First-principles data

Crystal & System & Method & Remark & Vertical ionization energy [eV] & IE_ad [eV] & Vertical electron affinity [eV] & Electron affinity E(optimized neutral) − E(optimized anion) [eV] & First VDE of the corresponding monoanion [eV] \\
\hline
gaseous Si(vinyl)Cl & name: chloro(vinyl)silicon & B2GP-PLYP-D3(BJ)//ωB97X-D3(BJ) & not checked against measurements & 8.88 & 8.42 & 0.77 & 1.06 & 1.21 \\